Relaxed structures from a DFT study of interstitial Pt in MgZn7Se8 (F-43m)

They can include metastable forms and reference structures, such as a clean host or a free molecule. Learned potentials proposed many of the starting structures, and made any amorphous part.

A periodic cell (Mg8PtSe64Zn56), relaxed in r2SCAN:
129
Lattice="-11.4043 0 11.4043 0 11.4043 11.4043 -11.4043 11.4043 0" pbc="T T T"
Zn -8.47 5.757 2.839
Zn -5.664 2.854 2.857
Zn -11.399 8.551 2.854
Zn -14.238 11.398 2.855
Se -4.255 4.281 4.284
Se -7.102 7.152 4.303
Se -9.972 9.971 4.276
Se -12.819 12.828 4.279
Mg -11.419 5.722 5.726
Zn -5.679 5.709 5.711
Zn -14.236 8.551 5.708
Zn -8.554 8.565 5.723
Mg -17.073 11.386 5.72
Zn -11.396 11.402 5.704
Mg -5.7 11.399 5.707
Zn -14.243 14.253 5.709
Zn -8.554 14.253 5.707
Mg -11.401 17.103 5.702
Zn -8.468 2.836 5.763
Se -4.259 7.135 7.136
Se -12.818 9.974 7.132
Se -9.973 12.825 7.132
Se -7.1 4.298 7.16
Se -9.954 7.181 7.182
Se -7.166 9.954 7.179
Se -15.639 12.864 7.167
Se -12.857 15.65 7.166
Zn -14.246 11.399 8.543
Zn -11.406 14.247 8.542
Zn -11.4 2.854 8.551
Zn -14.237 5.708 8.552
Zn -8.552 5.724 8.564
Zn -11.384 8.595 8.594
Zn -5.7 8.558 8.555
Zn 0.002 8.551 8.551
Zn -8.567 11.404 8.58
Zn -17.099 14.256 8.558
Zn -14.255 17.096 8.568
Se -12.862 12.857 9.926
Se -15.666 15.638 9.936
Se -9.971 4.274 9.972
Se -12.817 7.128 9.976
Se -7.162 7.177 9.956
Se -15.671 9.965 9.967
Se -9.977 10.006 10.007
Se -4.247 9.97 9.97
Se -18.547 12.826 9.961
Se -7.088 12.817 9.966
Se -9.924 15.645 9.956
Se -12.81 18.533 9.97
Zn -11.288 17.134 11.311
Zn -14.24 2.855 11.399
Zn -8.552 2.853 11.405
Mg -17.076 5.715 11.391
Zn -11.396 5.703 11.402
Mg -5.699 5.704 11.402
Zn -14.247 8.542 11.397
Zn -8.565 8.581 11.401
Zn -17.165 11.35 11.35
Mg -22.798 11.4 11.403
Zn -5.663 11.4 11.399
Zn -14.292 14.199 11.381
Zn -8.442 14.273 11.379
Zn -14.242 19.951 11.408
Mg -11.444 11.508 11.512
Se -12.988 15.929 12.617
Se -12.82 4.275 12.831
Se -9.973 7.132 12.826
Se -18.546 9.956 12.832
Se -7.086 9.963 12.819
Se -15.816 12.812 12.8
Se -9.751 12.836 12.842
Se -4.251 12.828 12.831
Se -9.954 18.528 12.835
Se -15.64 7.164 12.865
Se -12.869 9.925 12.86
Se -21.344 12.861 12.862
Se -18.577 15.659 12.859
Se -7.11 15.667 12.873
Se -15.674 18.597 12.855
Se -12.849 21.343 12.864
Pt -13.222 13.851 13.845
Zn -11.409 8.543 14.246
Zn -14.303 11.388 14.189
Zn -14.244 5.709 14.253
Zn -8.554 5.71 14.252
Zn -17.102 8.554 14.258
Zn -19.955 11.406 14.257
Zn -8.44 11.377 14.273
Zn -22.799 14.257 14.257
Zn -17.145 14.273 14.272
Zn -10.95 14.304 14.32
Zn -14.299 17.153 14.266
Zn -17.099 19.964 14.262
Se -15.667 9.937 15.638
Se -9.926 9.951 15.648
Se -21.343 15.649 15.649
Se -12.857 18.564 15.648
Se -12.856 7.162 15.652
Se -18.574 12.857 15.661
Se -7.106 12.868 15.675
Se -15.692 15.683 15.686
Se -18.522 18.528 15.677
Se -15.628 21.343 15.652
Se -9.789 15.747 15.753
Se -12.974 12.625 15.922
Zn -14.255 8.57 17.093
Zn -11.29 11.307 17.135
Zn -14.298 14.266 17.15
Zn -17.104 17.107 17.106
Zn -19.937 19.939 17.112
Se -12.813 9.966 18.538
Se -9.956 12.827 18.534
Se -18.523 15.674 18.53
Se -15.668 18.525 18.529
Se -15.675 12.857 18.595
Se -12.86 15.643 18.566
Se -21.346 18.562 18.563
Se -18.557 21.342 18.566
Zn -14.241 11.414 19.948
Zn -19.936 17.112 19.937
Zn -17.102 14.263 19.964
Zn -17.095 19.949 19.951
Zn -19.952 22.797 19.957
Se -12.847 12.862 21.347
Se -15.63 15.65 21.345
Se -18.557 18.562 21.347
Se -21.345 21.342 21.346
Zn -19.954 19.955 22.801

A periodic cell (Mg8PtSe64Zn56, charge +1, net moment 1 μB), relaxed in r2SCAN:
129
Lattice="-11.4043 0 11.4043 0 11.4043 11.4043 -11.4043 11.4043 0" pbc="T T T"
Zn -8.458 5.754 2.844
Zn -5.653 2.856 2.858
Zn -11.401 8.562 2.854
Zn -14.241 11.406 2.858
Zn -8.557 11.411 2.853
Se -4.247 4.286 4.284
Se -7.089 7.157 4.304
Se -9.973 9.975 4.277
Se -12.819 12.833 4.28
Zn -5.665 5.711 5.709
Zn -14.249 8.561 5.714
Zn -8.56 8.563 5.718
Mg -17.071 11.386 5.728
Zn -11.399 11.407 5.702
Mg -5.713 11.404 5.709
Zn -14.241 14.255 5.707
Zn -8.561 14.261 5.708
Mg -11.4 17.105 5.704
Zn -8.456 2.842 5.753
Se -4.25 7.143 7.136
Se -12.818 9.976 7.13
Se -9.972 12.826 7.131
Se -7.087 4.301 7.159
Se -9.952 7.162 7.162
Se -7.164 9.946 7.169
Se -15.631 12.865 7.17
Se -12.853 15.651 7.168
Zn -14.248 11.396 8.54
Zn -11.396 14.256 8.537
Zn -11.401 2.856 8.563
Zn -14.249 5.717 8.559
Zn -8.559 5.72 8.559
Zn -17.097 8.548 8.551
Zn -11.392 8.568 8.564
Zn -5.701 8.557 8.552
Zn -19.941 11.39 8.563
Zn -8.563 11.399 8.564
Zn -17.094 14.248 8.555
Zn -5.711 14.28 8.569
Zn -14.24 17.11 8.553
Se -7.162 7.169 9.944
Se -12.853 12.854 9.927
Se -15.654 15.654 9.942
Se -9.973 4.277 9.977
Se -12.819 7.131 9.977
Se -15.67 9.968 9.969
Se -9.967 9.971 9.971
Se -4.252 9.972 9.962
Se -18.539 12.834 9.972
Se -7.089 12.809 9.96
Se -9.921 15.654 9.952
Se -12.81 18.537 9.976
Zn -17.162 11.345 11.342
Zn -14.305 14.193 11.335
Zn -11.251 17.172 11.304
Zn -14.239 2.864 11.4
Zn -8.56 2.855 11.409
Mg -17.075 5.721 11.392
Zn -11.399 5.706 11.404
Mg -5.714 5.707 11.405
Zn -14.251 8.542 11.394
Zn -19.938 8.562 11.392
Zn -8.56 8.567 11.393
Zn -2.842 8.563 11.405
Mg -22.8 11.403 11.406
Mg -11.421 11.446 11.45
Zn -5.659 11.404 11.399
Zn -8.433 14.28 11.369
Se -12.989 15.925 12.664
Se -12.819 4.281 12.832
Se -9.973 7.134 12.826
Se -18.537 9.971 12.837
Se -7.091 9.962 12.809
Se -15.782 12.815 12.815
Se -9.746 12.792 12.796
Se -4.248 12.832 12.828
Se -9.94 18.544 12.845
Se -15.693 18.612 12.848
Se -15.634 7.167 12.866
Se -12.859 9.926 12.857
Se -21.346 12.863 12.865
Se -18.581 15.66 12.863
Se -7.105 15.665 12.87
Se -12.853 21.347 12.864
Pt -13.237 13.879 13.863
Zn -17.097 8.554 14.243
Zn -14.311 11.339 14.192
Zn -10.887 14.267 14.245
Zn -11.398 2.856 14.255
Zn -14.239 5.712 14.252
Zn -8.565 5.713 14.261
Zn -11.399 8.539 14.255
Zn -5.713 8.572 14.276
Zn -8.432 11.371 14.283
Zn -17.159 14.281 14.28
Zn -14.358 17.203 14.298
Se -15.661 9.943 15.65
Se -12.852 7.165 15.653
Se -9.921 9.947 15.657
Se -18.576 12.859 15.661
Se -7.1 12.864 15.672
Se -21.349 15.649 15.651
Se -15.72 15.699 15.698
Se -9.81 15.72 15.726
Se -18.534 18.531 15.683
Se -12.864 18.569 15.65
Se -15.631 21.348 15.653
Se -12.988 12.673 15.911
Zn -14.239 8.56 17.099
Zn -17.127 17.13 17.13
Mg -11.423 17.109 17.115
Zn -19.932 19.937 17.129
Zn -11.252 11.312 17.161
Zn -14.357 14.301 17.196
Se -12.813 9.985 18.527
Se -9.943 12.841 18.545
Se -18.535 15.68 18.533
Se -15.673 18.534 18.536
Se -15.693 12.852 18.608
Se -12.867 15.645 18.572
Se -21.352 18.564 18.568
Se -18.554 21.344 18.572
Zn -19.93 17.129 19.937
Zn -11.39 8.564 19.952
Zn -14.243 11.419 19.957
Se -12.85 12.863 21.349
Se -15.633 15.654 21.349
Se -18.553 18.567 21.35
Se -21.343 21.348 21.352

A periodic cell (Mg8PtSe64Zn56, charge +2, net moment 2 μB), relaxed in r2SCAN:
129
Lattice="-11.4043 0 11.4043 0 11.4043 11.4043 -11.4043 11.4043 0" pbc="T T T"
Mg -0.004 0 0.006
Zn -14.256 11.387 2.88
Zn -11.408 14.248 2.856
Zn -5.589 2.673 3.026
Zn -11.574 8.645 3.027
Zn -8.529 5.669 3.07
Se -4.274 4.272 4.299
Se -7.103 7.15 4.307
Se -9.977 9.97 4.292
Se -12.835 12.817 4.284
Zn -5.702 5.683 5.746
Mg -0.005 5.691 5.696
Zn -8.576 8.548 5.745
Zn -2.856 8.546 5.705
Zn -14.275 8.556 5.729
Mg -17.096 11.38 5.719
Zn -11.431 11.395 5.714
Mg -5.709 11.395 5.708
Zn -14.256 14.228 5.718
Zn -8.562 2.827 5.766
Mg -11.42 5.68 5.754
Se -7.135 4.264 7.148
Se -4.283 7.123 7.139
Se -12.833 9.965 7.135
Se -9.979 12.814 7.134
Se -9.953 7.146 7.177
Se -7.166 9.935 7.169
Se -15.651 12.852 7.168
Se -12.876 15.646 7.171
Zn -8.537 0.016 8.537
Zn -17.081 8.579 8.526
Zn -14.276 11.378 8.544
Zn -11.569 14.089 8.469
Zn -11.417 2.843 8.576
Zn -14.252 5.7 8.556
Zn -8.562 5.693 8.576
Zn -2.892 5.684 8.556
Zn -11.414 8.54 8.561
Zn -5.721 8.537 8.564
Zn -8.577 11.363 8.555
Zn -2.858 11.402 8.558
Zn -17.111 14.241 8.558
Se -9.941 15.667 9.814
Se -9.987 4.263 9.987
Se -12.836 7.119 9.983
Se -7.168 7.148 9.954
Se -9.953 9.923 9.953
Se -15.679 9.972 9.98
Se -4.284 9.962 9.978
Se -18.535 12.828 9.98
Se -12.907 12.816 9.993
Se -7.105 12.796 9.954
Se -15.661 15.636 9.952
Se -12.852 18.55 9.955
Zn -19.885 8.668 11.332
Zn -14.252 2.855 11.406
Mg -17.081 5.744 11.36
Zn -11.408 5.695 11.408
Zn -14.254 8.549 11.402
Zn -8.564 8.527 11.409
Zn -2.895 8.546 11.419
Mg -11.422 11.347 11.418
Zn -17.093 11.421 11.388
Zn -5.705 11.356 11.42
Zn -8.532 14.038 11.433
Zn -19.965 14.25 11.408
Zn -14.32 14.232 11.418
Mg -17.127 17.09 11.412
Zn -11.649 17.092 11.418
Pt -9.15 16.581 11.929
Se -12.837 4.264 12.839
Se -9.988 7.114 12.839
Se -18.511 10.006 12.837
Se -7.136 9.952 12.836
Se -4.274 12.799 12.828
Se -9.942 18.69 12.846
Se -15.651 7.16 12.867
Se -12.883 9.925 12.884
Se -15.7 12.816 12.854
Se -9.972 12.805 12.896
Se -21.359 12.855 12.868
Se -18.579 15.636 12.87
Se -12.893 15.638 12.867
Se -7.065 15.615 12.894
Se -15.663 18.55 12.867
Se -12.878 21.334 12.859
Zn -14.254 5.699 14.249
Zn -17.083 8.578 14.239
Zn -8.56 5.696 14.258
Zn -11.42 8.529 14.26
Zn -8.565 11.338 14.275
Zn -19.965 11.416 14.252
Zn -14.261 11.399 14.265
Zn -17.138 14.247 14.262
Zn -11.411 14.244 14.264
Zn -14.321 17.091 14.278
Zn -17.11 19.948 14.263
Se -21.358 15.638 15.65
Se -12.88 7.143 15.659
Se -15.65 9.941 15.662
Se -10.004 9.956 15.692
Se -18.581 12.846 15.663
Se -12.836 12.823 15.685
Se -7.202 12.816 15.688
Se -9.968 15.606 15.7
Se -15.7 15.652 15.69
Se -18.535 18.527 15.677
Se -12.906 18.51 15.691
Se -15.648 21.333 15.652
Zn -8.538 8.567 17.088
Zn -11.417 11.399 17.11
Zn -14.262 14.244 17.112
Zn -19.965 14.258 17.093
Zn -17.092 17.122 17.087
Se -12.845 9.971 18.537
Se -10.002 12.813 18.55
Se -18.511 15.672 18.501
Se -15.679 18.523 18.535
Se -21.36 18.585 18.534
Se -15.652 12.846 18.566
Se -12.881 15.622 18.583
Se -18.567 21.348 18.562
Zn -19.887 17.18 19.84
Zn -11.386 8.575 19.934
Zn -17.084 14.272 19.932
Se -15.649 15.639 21.349
Se -18.551 18.598 21.314
Se -21.357 21.374 21.327
Se -12.879 12.847 21.364

A periodic cell (Mg8PtSe64Zn56, charge +2, net moment 2 μB), relaxed in r2SCAN:
129
Lattice="-11.4043 0 11.4043 0 11.4043 11.4043 -11.4043 11.4043 0" pbc="T T T"
Zn -0.024 2.863 2.882
Zn -2.801 5.548 2.994
Zn -5.704 8.481 3.089
Zn -8.759 11.527 3.057
Se -4.324 4.228 4.319
Se -7.178 7.072 4.342
Se -10.032 9.933 4.33
Se -12.84 12.827 4.281
Mg -0.005 5.708 5.708
Zn -2.856 8.527 5.737
Zn -14.25 8.564 5.69
Mg -17.1 11.399 5.703
Zn -11.435 11.424 5.73
Mg -5.715 11.38 5.717
Zn -14.239 14.242 5.725
Zn -8.586 14.264 5.722
Zn -5.72 5.674 5.768
Zn -8.579 8.54 5.767
Se -7.157 4.257 7.145
Se -4.288 7.114 7.144
Se -12.832 9.975 7.128
Se -9.983 12.824 7.135
Se -9.963 7.132 7.177
Se -7.168 9.931 7.174
Se -15.648 12.867 7.154
Se -12.861 15.652 7.16
Zn -8.533 0.026 8.536
Zn -5.684 2.872 8.534
Zn -17.034 8.609 8.472
Zn -11.391 8.565 8.542
Zn -14.222 11.445 8.518
Zn -11.427 14.24 8.537
Zn -8.694 16.954 8.503
Zn -8.564 5.694 8.577
Zn -5.714 8.541 8.574
Zn -0.041 8.528 8.557
Zn -8.565 11.394 8.557
Zn -2.865 11.385 8.56
Zn -5.712 14.203 8.556
Zn -14.261 17.095 8.556
Se -9.947 9.937 9.948
Se -15.65 10.024 9.945
Se -12.856 12.864 9.947
Se -15.648 15.647 9.946
Se -9.998 4.259 9.991
Se -12.809 7.113 9.953
Se -7.171 7.147 9.956
Se -4.286 9.963 9.985
Se -7.14 12.806 9.987
Se -18.54 12.87 9.956
Se -10.021 15.632 10.026
Se -12.85 18.52 9.99
Zn -14.169 8.612 11.319
Zn -17.04 11.53 11.334
Zn -8.563 2.864 11.416
Zn -11.401 5.7 11.412
Zn -8.558 8.546 11.407
Zn -2.876 8.544 11.416
Mg -11.405 11.395 11.397
Zn -5.713 11.38 11.411
Zn -8.581 14.185 11.426
Zn -2.856 14.204 11.413
Zn -14.239 14.272 11.385
Mg -5.723 16.898 11.414
Mg -17.114 17.095 11.411
Zn -11.47 17.082 11.419
Zn -8.775 19.918 11.412
Mg -11.427 22.791 11.419
Pt -17.658 8.158 11.988
Se -12.852 4.261 12.826
Se -15.555 7.137 12.79
Se -9.986 7.114 12.836
Se -7.139 9.961 12.838
Se -18.569 10.214 12.835
Se -4.289 12.806 12.84
Se -15.661 12.862 12.838
Se -12.861 9.944 12.869
Se -9.972 12.827 12.888
Se -21.383 12.871 12.87
Se -18.577 15.638 12.873
Se -7.202 15.572 12.903
Se -12.852 15.663 12.855
Se -10.04 18.489 12.87
Se -15.661 18.553 12.871
Se -12.88 21.336 12.871
Zn -14.243 11.424 14.235
Zn -11.405 8.538 14.251
Zn -8.565 11.374 14.264
Zn -11.413 14.244 14.264
Zn -5.724 14.186 14.283
Zn -17.12 14.265 14.259
Zn -19.968 17.098 14.262
Zn -14.282 17.1 14.264
Zn -8.569 17.076 14.258
Zn -11.47 19.944 14.28
Zn -17.112 19.952 14.258
Zn -14.264 22.802 14.266
Se -12.888 7.152 15.645
Se -15.652 21.343 15.648
Se -15.629 9.941 15.652
Se -9.997 9.949 15.693
Se -12.841 12.814 15.691
Se -7.188 12.827 15.67
Se -18.569 12.868 15.679
Se -21.363 15.647 15.66
Se -9.959 15.63 15.655
Se -15.698 15.664 15.694
Se -18.542 18.519 15.684
Se -12.883 18.537 15.665
Zn -11.414 11.39 17.108
Zn -14.269 14.242 17.109
Zn -8.569 14.243 17.108
Zn -17.118 17.106 17.1
Mg -11.414 17.084 17.112
Zn -19.957 19.945 17.101
Se -12.84 9.961 18.537
Se -9.995 12.815 18.536
Se -15.663 18.518 18.514
Se -15.654 12.836 18.562
Se -12.869 15.622 18.564
Se -18.529 15.664 18.552
Se -21.347 18.558 18.591
Se -18.574 21.35 18.559
Zn -14.241 17.101 19.938
Zn -11.417 14.242 19.963
Se -15.618 15.599 21.319
Se -18.508 18.558 21.28
Se -21.363 21.357 21.325
Se -12.868 12.836 21.352

A periodic cell (Mg4PtSe32Zn28, charge +2, net moment 2 μB), relaxed in r2SCAN:
65
Lattice="0 11.4043 0 -11.4043 0 0 0 0 11.4043" pbc="T T T"
Zn -5.739 0.048 0.022
Zn -2.894 2.86 0.037
Zn -11.374 5.69 0.029
Zn -8.572 8.544 0.031
Mg -11.252 0.171 0.139
Zn -2.981 8.441 0.073
Se -4.309 1.45 1.422
Se -7.147 4.287 1.446
Se -1.426 4.28 1.408
Se -9.977 7.128 1.421
Se -7.147 10.001 1.407
Se -1.452 9.977 1.375
Se -9.848 1.582 1.539
Se -4.296 7.122 1.501
Zn -2.887 0.053 2.825
Zn -11.371 8.543 2.829
Zn -8.523 0.026 2.881
Zn -5.729 2.89 2.854
Zn -0.001 2.901 2.886
Zn -8.53 5.722 2.852
Zn -2.843 5.681 2.862
Zn -5.734 8.583 2.851
Se -1.43 1.433 4.25
Se -7.148 1.488 4.249
Se -9.938 4.29 4.238
Se -1.466 7.2 4.207
Se -9.993 10.004 4.249
Se -4.231 9.965 4.207
Se -4.282 4.295 4.267
Se -7.13 7.164 4.266
Zn -11.38 0.048 5.67
Zn -8.546 2.89 5.672
Zn -2.841 2.887 5.661
Zn -5.73 5.709 5.67
Mg -0.029 5.714 5.669
Zn -2.905 8.526 5.664
Zn -8.551 8.588 5.665
Mg -5.714 11.402 5.673
Se -9.973 1.456 7.088
Se -4.3 1.539 7.092
Se -7.13 4.297 7.112
Se -9.899 7.132 7.097
Se -4.295 7.128 7.101
Se -1.434 9.991 7.112
Se -1.456 4.246 7.157
Se -7.184 9.97 7.158
Zn -2.986 0.113 8.42
Zn -11.326 8.439 8.429
Zn -8.572 0.054 8.51
Zn -11.373 2.856 8.511
Zn -8.545 5.686 8.546
Zn -2.898 5.683 8.497
Zn -5.742 8.523 8.491
Zn -5.74 2.886 8.552
Se -1.456 1.419 9.945
Se -4.232 4.24 9.932
Se -7.194 7.199 9.928
Se -10.012 9.974 9.937
Se -7.145 1.438 9.963
Se -9.993 4.287 9.962
Se -1.437 7.135 9.96
Se -4.289 9.989 9.957
Pt -1.434 10.011 9.971
Zn -8.519 2.912 11.388
Mg -5.72 5.714 11.358

A periodic cell (Mg8PtSe64Zn56, charge +2, net moment 2 μB), relaxed in r2SCAN:
129
Lattice="-11.4043 0 11.4043 0 11.4043 11.4043 -11.4043 11.4043 0" pbc="T T T"
Zn -2.882 2.854 0.037
Zn -8.551 8.523 0.036
Zn -2.867 5.696 2.837
Zn -5.711 8.537 2.834
Zn -2.881 0.037 2.853
Zn -5.727 2.867 2.869
Zn -0.01 2.886 2.885
Zn -8.536 5.677 2.869
Zn -11.368 8.523 2.853
Zn -8.518 11.393 2.886
Se -4.277 4.268 4.27
Se -7.133 7.125 4.271
Se -9.986 9.978 4.264
Se -12.828 12.82 4.264
Zn -2.869 2.834 5.693
Zn -8.536 2.867 5.677
Zn -5.727 5.677 5.678
Mg -0.022 5.678 5.684
Zn -8.571 8.536 5.693
Zn -2.902 8.502 5.66
Zn -14.251 8.556 5.71
Zn -11.41 11.399 5.706
Mg -5.724 11.377 5.68
Zn -8.555 14.254 5.706
Se -7.134 4.267 7.128
Se -4.297 7.105 7.108
Se -12.831 9.974 7.127
Se -9.981 12.826 7.12
Se -9.955 7.154 7.157
Se -7.173 9.937 7.153
Se -15.652 12.85 7.157
Se -12.87 15.633 7.154
Zn -8.55 0.036 8.524
Zn -5.711 2.834 8.536
Zn -11.368 2.854 8.523
Zn -8.569 5.694 8.537
Zn -2.902 5.659 8.503
Zn -5.746 8.501 8.502
Zn -8.572 11.393 8.546
Zn -11.416 14.237 8.548
Zn -14.253 5.712 8.556
Zn -17.098 8.556 8.558
Zn -11.408 8.552 8.551
Zn -14.256 11.401 8.552
Zn -5.732 14.281 8.575
Zn -8.529 17.08 8.575
Se -7.171 7.15 9.941
Se -9.95 9.939 9.941
Se -12.866 12.854 9.943
Se -15.655 15.633 9.939
Se -9.986 4.262 9.982
Se -12.832 7.125 9.977
Se -15.681 9.974 9.977
Se -4.279 9.964 9.967
Pt -1.431 9.983 9.977
Se -18.544 12.82 9.981
Se -7.136 12.82 9.97
Se -9.986 15.671 9.97
Se -12.842 18.526 9.968
Zn -8.52 2.885 11.394
Zn -11.41 5.708 11.399
Mg -5.721 5.677 11.381
Zn -8.571 8.546 11.393
Zn -14.257 8.552 11.401
Zn -17.101 11.399 11.399
Mg -11.409 11.395 11.4
Zn -5.738 11.437 11.436
Zn -14.261 14.237 11.393
Zn -8.561 14.249 11.411
Zn -11.373 17.072 11.436
Zn -14.385 19.829 11.494
Mg -22.661 11.545 11.551
Se -12.827 4.263 12.823
Se -9.981 7.119 12.829
Se -18.543 9.978 12.823
Se -7.134 9.967 12.823
Se -15.688 12.826 12.828
Se -4.298 12.835 12.837
Se -12.838 15.671 12.823
Se -9.97 18.507 12.838
Se -12.857 21.353 12.791
Se -15.651 7.155 12.854
Se -12.868 9.939 12.859
Se -9.95 12.855 12.859
Se -7.162 15.644 12.852
Se -18.554 15.657 12.873
Se -15.706 18.502 12.92
Se -21.258 12.951 12.956
Zn -11.416 8.546 14.238
Zn -14.262 11.394 14.237
Zn -11.398 14.249 14.249
Zn -8.555 5.707 14.253
Zn -5.729 8.573 14.278
Zn -8.559 11.411 14.25
Zn -17.103 14.254 14.254
Zn -14.233 17.079 14.279
Se -12.867 7.151 15.64
Se -15.655 9.937 15.636
Se -7.16 12.848 15.649
Se -9.956 15.644 15.647
Se -12.863 18.576 15.634
Se -15.632 21.345 15.632
Se -9.986 9.967 15.675
Se -12.839 12.82 15.674
Se -18.553 12.871 15.66
Se -21.339 15.658 15.659
Se -15.682 15.681 15.682
Se -18.53 18.53 15.683
Zn -8.53 8.574 17.08
Zn -11.374 11.436 17.073
Zn -14.234 14.281 17.077
Zn -17.103 17.112 17.11
Mg -11.412 17.103 17.107
Mg -17.105 22.796 17.107
Se -12.843 9.964 18.533
Se -9.972 12.835 18.512
Se -15.712 12.921 18.502
Se -18.531 15.682 18.532
Se -21.294 18.503 18.508
Se -15.679 18.532 18.533
Se -12.866 15.631 18.58
Se -18.58 21.345 18.58
Zn -14.388 11.501 19.828
Zn -22.72 19.829 19.831
Se -15.633 15.631 21.348
Se -12.855 12.789 21.359
Se -18.578 18.576 21.351
Se -21.42 21.353 21.357
Mg -17.105 17.103 22.801

A periodic cell (Mg8PtSe64Zn56), relaxed in r2SCAN:
129
Lattice="-11.4043 0 11.4043 0 11.4043 11.4043 -11.4043 11.4043 0" pbc="T T T"
Zn -11.402 8.566 2.848
Zn -8.564 11.406 2.851
Se -4.19 4.187 4.125
Se -7.19 7.183 4.108
Se -9.965 9.962 4.278
Se -12.822 12.82 4.27
Zn -5.665 5.675 5.21
Mg -11.405 5.707 5.704
Mg -0.004 5.699 5.697
Zn -8.53 8.527 5.716
Zn -14.251 8.56 5.689
Zn -11.394 11.394 5.687
Mg -5.71 11.403 5.704
Zn -14.237 14.236 5.721
Se -12.828 9.979 7.115
Se -9.98 12.826 7.114
Se -9.954 7.169 7.162
Se -7.171 9.947 7.161
Se -15.642 12.853 7.161
Se -12.857 15.638 7.163
Se -7.353 4.007 7.328
Se -4.011 7.341 7.328
Pt -6.023 6.015 7.519
Zn -8.543 0.012 8.54
Zn -11.389 2.869 8.548
Zn -0.005 8.548 8.542
Zn -11.411 8.562 8.541
Zn -14.241 11.404 8.544
Zn -8.563 11.408 8.541
Zn -2.87 11.389 8.548
Zn -11.403 14.241 8.544
Zn -8.548 5.783 8.598
Zn -5.783 8.534 8.59
Zn -17.08 14.198 8.615
Zn -14.192 17.081 8.621
Se -9.96 9.954 9.939
Se -12.856 12.853 9.943
Se -9.99 4.294 9.998
Se -12.83 7.13 9.962
Se -15.674 9.978 9.961
Se -4.299 9.983 9.992
Se -18.539 12.788 10.024
Se -7.134 12.826 9.959
Se -15.621 15.621 9.983
Se -9.978 15.672 9.96
Se -12.785 18.539 10.024
Se -7.2 7.196 10.101
Zn -8.565 2.854 11.403
Zn -11.408 5.705 11.396
Zn -14.238 8.57 11.376
Zn -2.855 8.566 11.399
Zn -17.095 11.391 11.409
Mg -11.409 11.402 11.402
Zn -5.71 11.402 11.391
Zn -14.236 14.237 11.424
Zn -8.572 14.236 11.375
Mg -17.089 17.087 11.431
Zn -11.389 17.095 11.409
Zn -8.623 8.617 11.484
Se -12.815 4.252 12.793
Se -15.642 7.165 12.814
Se -18.56 9.994 12.795
Se -15.684 12.827 12.836
Se -4.26 12.809 12.792
Se -7.169 15.635 12.813
Se -12.829 15.681 12.835
Se -9.994 18.557 12.792
Se -10.005 7.123 12.855
Se -12.866 9.947 12.86
Se -7.129 9.998 12.855
Se -21.359 12.856 12.862
Se -9.951 12.858 12.855
Se -18.572 15.638 12.873
Se -15.638 18.568 12.871
Se -12.859 21.355 12.859
Zn -14.213 5.716 14.163
Zn -17.11 8.585 14.158
Zn -14.25 11.42 14.241
Zn -2.847 11.404 14.249
Zn -11.425 14.24 14.235
Zn -5.72 14.209 14.167
Zn -8.589 17.103 14.155
Zn -11.401 2.848 14.251
Zn -8.554 5.705 14.255
Zn -11.414 8.565 14.263
Zn -5.7 8.555 14.253
Zn -8.564 11.411 14.259
Zn -17.111 14.254 14.262
Zn -14.249 17.115 14.259
Se -12.867 7.146 15.625
Se -15.682 9.965 15.599
Se -18.571 12.857 15.647
Se -7.154 12.861 15.627
Se -21.355 15.646 15.644
Se -9.978 15.676 15.593
Se -12.855 18.57 15.646
Se -15.645 21.353 15.642
Se -9.982 9.979 15.684
Se -12.836 12.829 15.681
Se -15.679 15.681 15.677
Se -18.531 18.532 15.676
Zn -14.231 8.63 16.998
Zn -8.638 14.231 16.993
Zn -8.553 8.555 17.1
Zn -11.408 11.406 17.11
Mg -5.701 11.404 17.099
Zn -19.96 14.256 17.096
Zn -14.259 14.259 17.103
Zn -17.105 17.109 17.098
Se -12.828 9.982 18.517
Se -9.986 12.825 18.516
Se -18.533 15.678 18.518
Se -15.678 18.535 18.517
Se -15.65 12.86 18.556
Se -12.863 15.649 18.558
Se -21.351 18.561 18.554
Se -18.563 21.35 18.555
Zn -17.113 14.253 19.94
Zn -19.959 17.103 19.941
Zn -14.254 17.116 19.941
Zn -17.099 19.962 19.942
Se -12.857 12.853 21.324
Se -15.648 15.646 21.324
Se -18.564 18.564 21.325
Se -21.359 21.36 21.323
Mg -11.407 11.405 22.798
Zn -14.252 14.249 22.766
Mg -17.107 17.102 22.776
Zn -19.963 19.966 22.762

A periodic cell (Mg4PtSe32Zn28), relaxed in r2SCAN with forces of up to 0.18 eV/Å left:
65
Lattice="0 11.4043 0 -11.4043 0 0 0 0 11.4043" pbc="T T T"
Zn -2.822 2.854 0.032
Zn -11.396 5.675 0.028
Mg -5.663 5.694 0.046
Zn -2.85 8.523 0.032
Se -7.076 9.938 1.326
Se -4.228 1.384 1.421
Se -10.001 1.535 1.396
Se -9.919 7.083 1.411
Se -7.127 4.223 1.491
Se -1.425 4.287 1.463
Se -4.25 7.179 1.508
Se -1.446 9.938 1.452
Zn -8.61 0.002 2.514
Zn -0.037 8.438 2.736
Zn -5.608 2.831 2.805
Zn -0.01 2.88 2.907
Zn -8.521 5.674 2.894
Zn -2.879 5.696 2.884
Zn -5.732 8.589 2.911
Zn -2.811 11.383 2.886
Se -1.464 7.127 4.245
Se -1.399 1.42 4.304
Se -9.92 4.238 4.281
Se -4.251 4.246 4.297
Se -7.091 7.092 4.311
Se -4.201 9.935 4.268
Se -7.001 1.614 4.415
Se -10.297 9.662 4.513
Pt -8.248 10.933 4.79
Zn -2.815 2.849 5.734
Mg -11.359 5.74 5.723
Zn -5.667 5.667 5.723
Zn -2.814 8.54 5.724
Zn -8.542 2.885 5.799
Zn -8.461 8.492 5.791
Mg -5.627 11.375 5.774
Zn -0.036 11.399 5.783
Se -4.237 7.105 7.133
Se -9.994 1.446 7.182
Se -4.191 1.473 7.21
Se -7.088 4.296 7.189
Se -1.429 4.269 7.168
Se -9.892 7.133 7.24
Se -1.448 9.96 7.207
Se -7.105 9.952 7.295
Zn -8.562 0.023 8.604
Zn -2.832 0.009 8.596
Zn -5.665 2.856 8.584
Zn 0.001 2.88 8.583
Zn -8.522 5.676 8.609
Zn -2.821 5.695 8.583
Zn -11.392 8.53 8.582
Zn -5.624 8.498 8.605
Se -7.105 1.445 9.999
Se -1.448 1.482 9.962
Se -4.208 4.246 9.981
Se -9.964 4.279 10.006
Se -7.11 7.125 9.966
Se -1.406 7.114 10.017
Se -9.937 9.936 9.966
Se -4.229 9.967 9.996
Zn -8.515 2.884 11.399
Zn -8.526 8.514 11.363
Zn -5.665 11.397 11.368
Mg -0.013 11.397 11.384
